| compound | space group | system | method | result |
|---|---|---|---|---|
| ordered NbW₀.₅Mo₀.₅Se₄ | #25 | under biaxial strain of -0.5% in the (010) plane | GFN1-xTB (tight binding) | theoretical electronic band gap 0.00 eV |
| ordered Mg₀.₅Zn₀.₅O | #166 | under biaxial strain of -1.6% in the (0001) plane | PET-OMAD-S (machine-learned potential) | E(ε) − E(0) 5.956 meV/atom; average in-plane stress (σxx + σyy)/2 (tensile > 0) -6.353 GPa |
| CuBS₂ | #38 | - | optB88-vdW | volume per atom 16.2 Å3/atom |
| MgCuPBr | R3m | on the lattice of MgCuPCl | PBE+D3(BJ) | average nearest-neighbor distance ⟨dNN⟩ 2.434 Å; mean Br-site bond distance (CN = 3) 2.650 Å |
| YGa₂AlN₄ | #6 | - | GGA-PBE | theoretical smallest direct gap 1.854 eV |
| Ba4Cr6MoO16 | Fmm2 | - | r²SCAN | highest spin magnetic moment among all atomic sites 2.730 Bohr magnetons |
| Al₂NP | #156 | - | GGA-PBE | bulk elastic modulus 111 GPa |
| CsSnClI₂ | #47 | - | GGA-PBE | a 4.660 Å; unit-cell parameter b 5.533 Å; c-axis length 8.514 Å; density 4.091 g/cm^3; average nearest-neighbor distance ⟨dNN⟩ 3.232 Å; shortest Cl–neighbor distance in the first coordination shell 2.766 Å |